We ran rev-vdW-DF2 on an ordered monolayer of the thiol C12H23F3S (R-SH → RS* + ½ H2, R = 12,12,12-trifluorododecyl) on clean Cu(111) (grafting density 4.55 molecules/nm², 1 per simulation cell) (remark: this kind of calculation missed its lab check; without the metal adatoms that real thiolates bind; such tilts were far too large) and found that its tilt angle of the tails relative to the surface normal is 38 deg.